Simulation summary

rev-vdW-DF2 predicts that a single Ti-for-W substitution in a freestanding 2H-WSe₂ monolayer strained in plane to εxx = εyy = +2% has a stable charge state at midgap Fermi level of -1 e.

HSE06 hybrid DFT gives Fe substituting for N in free-standing single-layer h-BN a stable charge state at midgap Fermi level of 0.00 e, a largest stable q (signed) of 1 e and a most negative stable charge state of -1 e.